Compound  System  Functional  Remark  Result
oxidation by aqueous ClO⁻ of the Si–H bond in silicon modeled as a Si(SiH₃)₃–H cluster  3 additional explicit water molecules, 1 M etchant, stepwise oxidation  LC-ωPBE-D3(BJ)/SMD//B3LYP-D4  this method missed its lab check; the change with temperature is unreliable  log10 of the per-bond transition state theory rate in s⁻¹ at 80 °C in 1 M etchant -7.0
the aqueous cleavage of the Si-N bond of Si(CH3)3-NHSiH3 (a cluster model of SiCN) by H3PO4  3 further explicit waters, etchant at 1 mol/L, direct path with no adduct  r²SCAN-D4/SMD//B3LYP-D4  this method missed its lab check; the change with temperature is unreliable; ωB97M-V's Si-N barriers are far below those from measured etch rates  log10 of the per-bond transition state theory rate in s⁻¹ at 80 °C in 1 M etchant 3.9; log10 of the per-bond transition state theory rate in s⁻¹ at 160 °C in 1 M etchant 3.7
H₃O⁺-mediated Ga–P bond hydrolysis in Ga(OH)₂(H₂O)–PH₂ (GaP cluster model) in aqueous solution  microsolvated by 4 additional H2O, c(etchant) = 1 mol/L, bond hydrolysis  ωB97M-V/C-PCM//B3LYP-D4  this method missed its lab check; the change with temperature is unreliable; the metal has fewer neighbors than in many solids, so may react far more easily than its film; the metal may hold too few waters; ωB97M-V's barriers on metals are below measured ones  log10 of the per-bond transition state theory rate in s⁻¹ at 80 °C in 1 M etchant 2.8; log10 of the per-bond transition state theory rate in s⁻¹ at 160 °C in 1 M etchant 4.6
the aqueous cleavage of the Sc-O bond of ScF2(H2O)-OSc(OH)2(H2O) (a cluster model of Sc2O3) by HF with H3O⁺  3 further explicit waters, etchant at 1 mol/L, its parts already together, a path on which the metal first binds the new group  r²SCAN-D4/SMD//B3LYP-D4  this method missed its lab check; the change with temperature is unreliable; the metal has fewer neighbors than in many solids, so may react far more easily than its film; the metal may hold too few waters; ωB97M-V's barriers on metals are below measured ones; forms with a further bridge, which can be much lower, were left out  log₁₀(k_TST/s⁻¹) per bond (80 °C, [preassociated etchant] = 1 M) 6.3
aqueous cleavage of the Si-O bond of Si(CH3)3-OSi(OH)3 (a cluster model of a silylated oxide or low-k film) by water (helped by H2PO4⁻)  direct reaction in 1 M etchant without forming an adduct, 3 extra explicit solvent waters  r²SCAN-D4/SMD//B3LYP-D4  this method missed its lab check; the change with temperature is unreliable  log10 of the per-bond transition state theory rate in s⁻¹ at 80 °C in 1 M etchant -4.1; log10 of the per-bond transition state theory rate in s⁻¹ at 160 °C in 1 M etchant -3.0
aqueous oxidation of the Si-Si bond of SiF-Si across the dimer of a nine-atom cage cut from Si(100) and capped with H (a cluster model of silicon) by H2O2  3 additional explicit water molecules, 1 M etchant, stepwise oxidation  LC-ωPBE-D3(BJ)/SMD//B3LYP-D4  this method missed its lab check; the change with temperature is unreliable  log10 of the per-bond transition state theory rate in s⁻¹ at 80 °C in 1 M etchant -4.4
the aqueous cleavage of the Si-Cl bond of SiCl(OH)2-Cl by OH⁻  3 further explicit waters, etchant at 1 mol/L, direct path with no adduct  LC-ωPBE-D3(BJ)/SMD//B3LYP-D4  this method missed its lab check; the change with temperature is unreliable  log10 of the per-bond transition state theory rate in s⁻¹ at 80 °C in 1 M etchant 5.3
the aqueous cleavage of the Si-O bond of Si(OSiH3)2(CH3)-OSiH3 (a cluster model of a low-k organosilicate) by OH⁻  3 further explicit waters, etchant at 1 mol/L, associative path  PBE0-D3(BJ)/SMD//B3LYP-D4  this method missed its lab check; the change with temperature is unreliable  log10 of the per-bond transition state theory rate in s⁻¹ at 80 °C in 1 M etchant 1.5
Si-H cleavage by HF₂⁻(aq) in SiH(SiH₃)₂-H (cluster model for Si)  no further explicit waters, etchant at 1 mol/L, associative path  LC-ωPBE-D3(BJ)/SMD//B3LYP-D4  this method missed its lab check; the change with temperature is unreliable; with so few waters the separated reactants lie too high, so the etchant seems too reactive  log10 of the per-bond transition state theory rate in s⁻¹ at 80 °C in 1 M etchant -1.5
aqueous Ge(OH)₃-H + H2O reaction (Ge-H cleavage)  3 additional explicit water molecules, pure water, associative mechanism  r²SCAN-D4/SMD//B3LYP-D4  this method missed its lab check; the change with temperature is unreliable; ωB97M-V's barriers for Ge and SiGe are far above those from measured etch rates  log10(k_Eyring/s⁻¹) per bond at 80 °C in pure water -5.7; log10(k_Eyring/s⁻¹) per bond at 160 °C in pure water -3.8
wet-etch step in which aqueous F⁻ breaks the Si-Ge bond of the SiGe cluster model Si(GeH₃)₂(OH)-GeH₃  with 3 extra explicit water molecules and 1 M etchant, via an associative route  r²SCAN-D4/SMD//B3LYP-D4  this method missed its lab check; the change with temperature is unreliable; ωB97M-V's barriers for Ge and SiGe are far above those from measured etch rates  log10 of the per-bond transition state theory rate in s⁻¹ at 80 °C in 1 M etchant 4.8
aqueous cleavage of the Hf-N bond of Hf(NH2)3-NHHf(NH2)3 (a cluster model of a nitrogen-rich nitride of Hf) by HCl  route starting with metal binding of the new group, in 1 M pre-associated etchant with 3 extra explicit solvent waters  ωB97M-V/C-PCM//B3LYP-D4  this method missed its lab check; the change with temperature is unreliable; rough, as its top isn't a saddle; the metal has fewer neighbors than in many solids, so may react far more easily than its film; the metal may hold too few waters; ωB97M-V's barriers on metals are below measured ones; forms with a further bridge, which can be much lower, were left out  log₁₀(k_TST/s⁻¹) per bond (80 °C, [preassociated etchant] = 1 M) 3.2